* Zn2AuSrGe [I4mm, no. 107]: AM05 density of states within about 0.2 eV of the Fermi level 0.307 states/eV per atom
* SrZnGaGe2 [I-4m2], on the lattice of SrMgGaGe2: HSE06 density of states within about 0.2 eV of the Fermi level 0.303 states/eV per atom
* AgPt2Zr [P4/mmm, no. 123]: mBEEF density of states within about 0.2 eV of the Fermi level 0.261 states/eV per atom, mean Fermi velocity 7.163 10⁵ m/s
* nickel monosilicide (NiSi) [C2/m, no. 12]: vdW-DF-cx density of states within about 0.2 eV of the Fermi level 0.410 states/eV per atom, mean Fermi velocity 7.550 10⁵ m/s